Calculations on Al7N2P2As3 in Cm (at the lattice parameters of Ga7N2P2As3) with HSE06 (remark: doubtful) yield an electron band mass of 0.41 m₀.

Calculations on C7H8N4Te in P2_1 (3 GPa) with SCAN yield an electron band mass of 3.02 m₀.

With r²SCAN, we obtain for SnPb5S3Te3 in P3m1 (under uniaxial strain of +1.2% in the [0001] direction) an electron band mass of 0.16 m₀.

Calculations on ordered Sn0.5Ge0.5S2 in P-42c with LDA yield an electron band mass of 0.23 m₀.

Calculations on CH7F5N6O2S in P-1 (1 GPa) with rVV10 yield an electron band mass of 3.25 m₀.

Calculations on C14H10As4 in P-1 with r²SCAN+D4 yield an electron band mass of 0.57 m₀.

With r²SCAN+rVV10, we obtain for C30H12O4 in P-1 (8 GPa) an electron band mass of 1.70 m₀.

Calculations on Sr2Ba2Se3Te in Pmmm ((001)-plane biaxial strain: -2%) with r²SCAN yield an electron band mass of 0.39 m₀.

With rVV10, we obtain for C5H3I2N in Fmm2 (2 GPa) an electron band mass of 0.77 m₀.

Calculations on MoW2Se6 in P-6m2 (0.5 GPa) with mTASK yield an electron band mass of 0.71 m₀.

Calculations on VCsN2 in Fd-3m with SG4 yield an electron band mass of 0.21 m₀.

Calculations on an atomically thin sheet of MoSnS4 (+3.2% in-plane biaxial strain) with PBEsol (remark: doubtful: the gap is so narrow that the bands may be inverted) yield an electron band mass of 0.96 m₀.

With HSE06, we obtain for ordered Al1.5Ga0.5Se3 in Cm ((001)-plane biaxial strain: +1.5%) (remark: doubtful) an electron band mass of 0.42 m₀.

With r²SCAN+rVV10, we obtain for Cu2MnHfS4 in I-42m (+2% biaxial strain in the (010) plane) an electron band mass of 1.26 m₀.

With r²SCAN, we obtain for B6As5Sb in Pm ((100)-plane biaxial strain: -1%) an electron band mass of 0.29 m₀.

Calculations on Li4BaSb2 in R-3m with LDA yield an electron band mass of 0.35 m₀.